Q: What does r2SCAN give for cubic MgPtAs (space group No. 216)?
A: The ε_1 at 633 nm is -1.9 and the imaginary dielectric function ε_2(633 nm) is 7.5.

Task: estimate the r2SCAN result for VCo2Ga3 (space group P4/mmm).
Answer: ε_1 at 633 nm -4.4 and imaginary dielectric function ε_2(633 nm) 26

Q: What does r2SCAN give for tetragonal SrScIn2 (space group No. 123)?
A: The ε_1 at 633 nm is -3.4 and the imaginary dielectric function ε_2(633 nm) is 22.

Task: estimate the r2SCAN result for Zr2Pt (space group Pnma).
Answer: ε_1 at 633 nm 2.8 and imaginary dielectric function ε_2(633 nm) 20

Task: estimate the r2SCAN result for orthorhombic Hf6NbRh5 (space group No. 71).
Answer: ε_1 at 633 nm -4.3 and imaginary dielectric function ε_2(633 nm) 21

Q: What does r2SCAN give for La2Ir4ZnGe3 (space group P-4m2)?
A: The ε_1 at 633 nm is 4.2 and the imaginary dielectric function ε_2(633 nm) is 21.

Q: What does r2SCAN give for orthorhombic BaPd5As2 (space group No. 71)?
A: The ε_1 at 633 nm is 2.5 and the imaginary dielectric function ε_2(633 nm) is 13.

Task: estimate the r2SCAN result for monoclinic Mg2Pd4Ga3 (space group No. 12).
Answer: ε_1 at 633 nm -10 and imaginary dielectric function ε_2(633 nm) 10

Q: What does r2SCAN give for cubic HfNbMoIr (space group No. 216)?
A: The ε_1 at 633 nm is 12 and the imaginary dielectric function ε_2(633 nm) is 31.

Task: estimate the r2SCAN result for orthorhombic Y2PtAu3 (space group No. 25).
Answer: ε_1 at 633 nm -5.2 and imaginary dielectric function ε_2(633 nm) 9.5

Task: estimate the r²SCAN+U result for tetragonal YbMnO4 (space group No. 141).
Answer: ε_1 at 633 nm 5.8 and imaginary dielectric function ε_2(633 nm) 0.71

Task: estimate the r2SCAN result for Nb5Ga2Sn (space group Fmmm).
Answer: ε_1 at 633 nm 4.6 and imaginary dielectric function ε_2(633 nm) 24

Task: estimate the r²SCAN+rVV10 result for rhombohedral SnBi3 (space group No. 166).
Answer: ε_1 at 633 nm -34 and imaginary dielectric function ε_2(633 nm) 33

Task: estimate the r2SCAN result for tetragonal MgHf2Ag (space group No. 99).
Answer: ε_1 at 633 nm -2.0 and imaginary dielectric function ε_2(633 nm) 25

Q: What does r2SCAN give for monoclinic SrZn2Si2 (space group No. 11)?
A: The ε_1 at 633 nm is 14 and the imaginary dielectric function ε_2(633 nm) is 18.

Task: estimate the r²SCAN+rVV10 result for rhombohedral LaYSe2 (space group No. 166).
Answer: ε_1 at 633 nm -2.8 and imaginary dielectric function ε_2(633 nm) 3.2